Computed values

Crystal & Space group & Theory & Result \\
\hline
RbKCs2Se2 & P-4m2 & PBEsol+D3(BJ) & energy of formation -1.1 eV per atom \\
Ca2PI & R3m & PET-OMAD-S (machine-learned potential) & lowest optical phonon at the zone centre (negative if imaginary) 58.16 cm⁻¹; mean lattice thermal conductivity at 300 K 1.947 W/(m K); lattice thermal conductivity across the c axis at 300 K 2.337 W/(m K); lattice thermal conductivity along the c axis at 300 K 1.168 W/(m K); mean lattice thermal conductivity at 300 K with a single isotope of each element 1.954 W/(m K) \\